Simulation summary

amorphous HfSiO4, interstitial Ni, mean over sites; HSE (remark: this method missed its lab check; a learned potential made the glass; only 3 of 6 sites gave a value); ε_vert(+3→+2) − E_VBM: 1.57 eV; E_CBM − ε_vert(+3→+2): 4.37 eV